DFT results

HISS predicts that the O-site Cl dopant in a-InGaZnO₄ (3 K/ps quench) (O site coordinated by one Ga (1.88 Å), two Zn (2.02, 2.10 Å) and one In (2.29 Å) in the pristine host) (remark: a learned potential made the glass; not checked against measurements; one site in one model; includes a lasting rearrangement of the glass) has an E_CBM - E(-/+) of -0.73 eV.